1. rhombohedral WSSe in #160: DFT-PBEsol (remark: doubtful: it includes the strain energy of another functional's geometry) formation energy per atom -0.74 eV/atom
2. 3C-SiC: PBE+D3(BJ) computed E_gap 1.34 eV; vs expt.: band gap = 2.3 eV (β (cubic, 3C))
3. tetragonal HfSi5N8 in #82, neutral lithium interstitial, supercell size: 28 atoms, reference: pure elements: TPSS (remark: doubtful: it includes the strain energy of another functional's geometry) E_f 2.84 eV
4. rhombohedral MgZn4O5 in #160: DFT-PBE lattice parameter a 3.272 Å, c lattice constant 39.96 Å
5. hexagonal MoSSe in #186, free-standing 2D crystal, 2 layers thick: LDA (VWN) computed direct gap Eg,dir 1.093 eV
6. monoclinic Au2SnS3 in #9, neutral gold vacancy (site 2 of 2), supercell size: 36 atoms, reference: pure elements: DFT-PBE E_f 1.10 eV
7. (100)-oriented monoclinic WMo5 surface in #10, 8.1 Å thick layer: DFT-PBEsol average nearest-neighbor distance ⟨dNN⟩ 2.561 Å, separation of the film's two opposite outermost atomic planes 6.717 Å, shortest nearest-neighbor distance 2.446 Å
8. orthorhombic KCoO2 in #67, substitutional manganese on the cobalt site, 1 in every 8 substituted: DFT-r2SCAN (remark: doubtful) total magnetization of the cell 0.158 μ_B, highest spin moment of any atom 2.563 μ_B
9. (010)-oriented orthorhombic Ta3CN2 surface in #38, 9.2 Å thick layer: DFT-r2SCAN WF 4.55 eV
10. trigonal In5AlN6 in #156: PBEsol0 computed widest band gap in the vicinity of the Fermi level 1.719 eV, computed gap between the highest occupied and lowest unoccupied levels 1.719 eV
11. tetragonal Ga2SbBi in #122, substitutional tin on the bismuth site, 1 in every 8 substituted: BLYP+D3 (remark: doubtful) substitutional energy 0.11 eV
12. (111)-oriented L12 Fe3Ni surface, 8.0 Å thick layer: DFT-PBEsol total magnetic moment per atom 1.96 μB per atom